Computed values

wurtzite AlN (10-10) slab model (space group P63mc, 6 cation layers, no substrate), (2×1) cell, 2 HF(ads)/31 Å² on each side
functional: one-shot HSE06 on r2SCAN+rVV10 orbitals and geometries
remark: this method missed its lab check; sensitive to the arrangement of H; the k-mesh can miss a band edge
ionisation energy (from the bulk band edge, mean of both faces): 9.04 eV

TiN(111)/monoclinic HfO2(001)/TiN(111) capacitor, O atom (bonded to 4 Hf at 2.09 to 2.24 Å; 4.1 Å into the monoclinic HfO2(001) from the electrode's outer plane) in a stack
functional: LAK ΔSCF on r2SCAN geometries
remark: atoms' shifts narrowly missed their lab check; one small model of the interface; the oxide's binding energies are probably too high
core-level O 1s binding energy (from the Fermi level, calibrated to one measured line): 531.78 eV